compound	symmetry	theory	net magnetization [μB/atom]
AgBiCr2O8	I-4	PBE	0.0
Li2Mg4NiMnO8	I4/mmm, #139	r2SCAN+rVV10	0.3
GeI2	R-3m	r2SCAN+rVV10	0.0
Y2NCl3	Ibam, #72	r2SCAN+rVV10	0.0
pentaniobium trisilicide	I4/mcm, #140	r²SCAN	0.0
CaNiCr2O6	C2/c, #15	PBE	0.2
BaCa2FeTe4Br	I4/mcm, #140	PBE	0.0
TlAlAs2O6	P21, #4	r2SCAN+rVV10	0.0
KInI2	R-3m	r2SCAN+rVV10	0.0
Mn3Ge2Sb	Cmcm	r²SCAN	1.6
niobium monoboride	Pnma, #62	PBE	0.0
Fe2CrO6	I4122, #98	PBE	0.0